Zr₃Ti₆CN₂ in C2/m was studied in r2SCAN, where its density of states within about 0.4 eV of the Fermi level equals 0.653 states/eV per atom, its highest zone-centre vibration of the computed cell equals 652.8 cm⁻¹ and its energy of mixing from ZrTi2N and ZrTi2C in the Cmmm structure equals -3.284 meV/atom.